First-principles data

Crystal & Space group & Case & Theory & Remark & Surface energy per unit area [J/m²] \\
\hline
MgGeP2 & Pna21 & (010) surface, 16.3 Å film & r²SCAN+rVV10 & doubtful: it includes the strain energy of another functional's geometry & 0.82 \\